According to LAK on r2SCAN geometries, an O atom (bonded to 2 Ga and 2 Zn; 2.90 Å from the defect) at an O vacancy holding one H (charge +1; as H on metal; the missing O was bonded to 3 In and 1 Ga; nearest metals Ga at 1.8 Å, In at 2.4 Å, In at 2.5 Å, In at 2.5 Å and Ga at 3.6 Å) in amorphous oxide with a metal composition of In:Ga:Zn = 2:1:2 (remark: such values missed their lab check; a learned potential made the glass) has a ¹⁷O C_Q of 2.41 MHz.

According to DFT (r2SCAN), an O atom (bonded to 3 In; 2.71 Å from the defect) at an O vacancy holding one H (charge -1; as H on metal; the missing O was bonded to 4 In; nearest metals In at 2.1 Å, In at 2.3 Å, In at 2.3 Å, In at 2.6 Å and Ga at 3.1 Å) in amorphous In-Ga oxide (In:Ga = 1:1) (remark: such values missed their lab check; a learned potential made the glass; it may ionize in a larger cell; metals trap two of the electrons, and in HSE06 such forms are almost never as stable as charge +1) has a ¹⁷O C_Q of 4.96 MHz and an electric-field-gradient (EFG) asymmetry η of 0.47.

At the DFT (r2SCAN) level, an O atom (bonded to 3 In; to 4 In without the defect; 2.87 Å from the defect) at interstitial H (charge -1; as a hydroxyl; nearest metals Ga at 2.5 Å, In at 2.6 Å, In at 2.9 Å, Ga at 3.0 Å and In at 3.1 Å) in indium gallium oxide (amorphous, 3 In per 1 Ga) (remark: such values missed their lab check; a learned potential made the glass; metals trap two of the electrons, and in HSE06 such forms are almost never as stable as charge +1) shows a ¹⁷O C_Q of 4.67 MHz and an electric-field-gradient (EFG) asymmetry η of 0.88.

According to LAK on r2SCAN geometries, an O atom (bonded to 2 In and 2 Zn; 2.82 Å from the defect) at an O vacancy holding one H (charge +1; as H on metal; the missing O was bonded to 2 In and 1 Zn; nearest metals Zn at 1.8 Å, In at 2.0 Å, In at 2.3 Å, In at 3.3 Å and Zn at 3.5 Å) in amorphous oxide with a metal composition of In:Ga:Zn = 2:1:3 (remark: such values missed their lab check; a learned potential made the glass) has a ¹⁷O C_Q of -1.87 MHz.

At the HSE06 on r2SCAN geometries level, an O atom (bonded to 1 In, 1 Ga and 1 Zn at 1.79 to 2.08 Å) in amorphous oxide with a metal composition of In:Ga:Zn = 2:2:1 (sample 1, generated by quenching, no defect introduced) (remark: such values missed their lab check; a learned potential made the glass) shows a ¹⁷O C_Q of 5.45 MHz.

According to HSE06 on r2SCAN geometries, an O atom (bonded to 2 In and 1 Ga at 1.84 to 2.14 Å) in low-density non-crystalline InGaZnO4 (mass density 4.75 g/cm³) (sample 2, generated by quenching, no defect introduced) (remark: such values missed their lab check; a learned potential made the glass) has a ¹⁷O C_Q of 4.41 MHz.

According to r2SCAN with semicore states, an O atom (bonded to 3 In at 2.04 to 2.10 Å) (the 3rd highest in coupling of 3 such) in amorphous In2O3 (defect-free, quenched sample 1) (remark: such values missed their lab check; a learned potential made the glass) has a ¹⁷O C_Q of 3.55 MHz.

At the DFT (r2SCAN) level, an O atom (bonded to 1 In and 4 Zn; 2.82 Å from the defect) at an O vacancy holding one H (charge -1; as H on metal; the missing O was bonded to 2 In and 2 Zn; nearest metals Zn at 1.8 Å, In at 2.0 Å, In at 2.3 Å, Zn at 2.4 Å and Zn at 3.3 Å) in indium zinc oxide (amorphous, 1 In per 3 Zn) (remark: such values missed their lab check; a learned potential made the glass; it may ionize in a larger cell; metals trap two of the electrons, and in HSE06 such forms are almost never as stable as charge +1) shows a ¹⁷O C_Q of 1.74 MHz and an electric-field-gradient (EFG) asymmetry η of 0.85.

According to HSE06 on r2SCAN geometries, an O atom (bonded to 4 In at 2.12 to 2.33 Å) in amorphous In-Ga oxide (In:Ga = 2:1) (defect-free, quenched sample 1) (remark: such values missed their lab check; a learned potential made the glass; the sign means little, as η is near 1) has a ¹⁷O C_Q of -1.64 MHz.

At the DFT (r2SCAN) level, an O atom (bonded to 1 Ga and 2 Zn; 1.81 Å from the defect) at an O vacancy holding two H (charge +2; as one H on metal and a hydroxyl; the missing O was bonded to 1 In, 1 Ga and 2 Zn; nearest metals Ga at 1.9 Å, Zn at 2.0 Å, Zn at 2.2 Å, In at 3.1 Å and Ga at 3.5 Å) in amorphous oxide with a metal composition of In:Ga:Zn = 1:3:6 (remark: such values missed their lab check; a learned potential made the glass) shows a ¹⁷O C_Q of -4.39 MHz and an electric-field-gradient (EFG) asymmetry η of 0.38.

At the r2SCAN with semicore states level, an O atom (bonded to 3 Ga at 1.85 to 1.99 Å) (the lower in coupling of 2 such) in gallium zinc oxide (amorphous, 5 Ga per 1 Zn) (sample 1, generated by quenching, no defect introduced) (remark: such values missed their lab check; a learned potential made the glass) shows a ¹⁷O C_Q of 5.60 MHz.

At the DFT (r2SCAN) level, an O atom (bonded to 1 In and 2 Ga; 3.36 Å from the defect) at an O vacancy holding two H (charge +2; as one H on metal and a hydroxyl; the missing O was bonded to 2 In, 1 Ga and 1 Zn; nearest metals Ga at 1.7 Å, In at 2.2 Å, Zn at 2.6 Å, In at 2.7 Å and Ga at 3.7 Å) in amorphous oxide with a metal composition of In:Ga:Zn = 1:3:2 (remark: such values missed their lab check; a learned potential made the glass) shows a ¹⁷O C_Q of 5.20 MHz and an electric-field-gradient (EFG) asymmetry η of 0.88.